Computed values

FeW3Co2Ni2 (Cmm2, #35) by DFT (LDA) (remark: doubtful: it includes the strain energy of another functional's geometry) => energy of mixing from W2CoNi and Fe2CoNi in the Pmmm structure -8.999 meV/atom